DFT results

A (1 1 0)-oriented surface of cubic mercuric telluride in #216 (slab thickness = 9.4 Å) was studied in PBEsol, where its CBM depth below vacuum equals 4.44 eV. In experiments on HgTe (F-43m), the electron affinity is 5.5 eV. A sheet of SnPtS2Se2 in Pm (1 layer) was studied in HSE06 (remark: doubtful), where its CBM depth below vacuum equals 4.77 eV. A (1 0 0)-oriented surface of wurtzite-derived magnesium germanium nitride (slab thickness = 13.9 Å) was studied in LAK, where its CBM depth below vacuum equals 3.31 eV. Within HSE06, a two-dimensional crystal of GST-124 in #160 (number of layers: 1) (remark: doubtful) is found to have a CBM depth below vacuum of 4.81 eV. Within vdW-DF-C09, a sheet of SnSSe in Cm (2 layers) (remark: doubtful) is found to have a CBM depth below vacuum of 5.45 eV. A (1 1 0)-oriented surface of yttrium scandium nitride (YScN2) in #123 (slab thickness = 7.0 Å) was studied in LDA, where its CBM depth below vacuum equals 3.50 eV. A (11-20)-oriented surface of InGa2PAs2 in #156 (slab thickness = 8.1 Å) was studied in PW91, where its CBM depth below vacuum equals 3.97 eV. Within r²SCAN, a (11-20)-oriented surface of cadmium mercury sulfide (Cd4HgS5) in #160 (slab thickness = 4.1 Å) is found to have a CBM depth below vacuum of 3.87 eV. A two-dimensional crystal of Pb4SO3 was studied in PBEsol, where its CBM depth below vacuum equals 2.76 eV. Within PBE, a (001)-oriented slab of silicon dioxide (~7 Å thick, outermost O replaced by S) is found to have a CBM depth below vacuum of 4.19 eV. A sheet of CdPb2Br6 was studied in WC, where its CBM depth below vacuum equals 3.97 eV. Within r2SCAN+D3(BJ), a two-dimensional crystal of indium gallium selenide (InGaSe2) in #164 (3 monolayers) (remark: doubtful) is found to have a CBM depth below vacuum of 4.52 eV.